First-principles data

Calculations on the reaction TiCpCl3* + Al(CH3)2* → TiCpCl2* + Al(CH3)2Cl* on Al-terminated Al3Ti(110) with rev-vdW-DF2 (remark: further bonds break past the saddle) yield a Ti-Cl distance in the transition state (breaking bond) of 3.05 Å, a Cl-Al distance in the transition state (forming bond) of 2.98 Å, a magnitude of the transition state's imaginary frequency (rigid slab) of 98 cm-1, a net Bader charge on the adsorbate in the transition state of -1.43 e and a zero-point correction to the forward barrier of 0.01 eV.
Calculations on the reaction TiCpCl* → Ti(Cp)* + Cl* on Si-terminated C54-TiSi2(111) with rev-vdW-DF2 yield a Ti-Cl distance in the transition state (breaking bond) of 3.28 Å, a magnitude of the transition state's imaginary frequency (rigid slab) of 107 cm-1, a net Bader charge on the adsorbate in the transition state of 0.25 e and a zero-point correction to the forward barrier of -0.02 eV.
With rev-vdW-DF2, we obtain for the reaction Ti(NH2)CpCl* → Ti(NH2)(Cp)* + Cl* on N/Ti-terminated TiN(100) a Ti-Cl distance in the transition state (breaking bond) of 3.48 Å, a magnitude of the transition state's imaginary frequency (rigid slab) of 71 cm-1, a net Bader charge on the adsorbate in the transition state of -0.42 e and a zero-point correction to the forward barrier of -0.03 eV.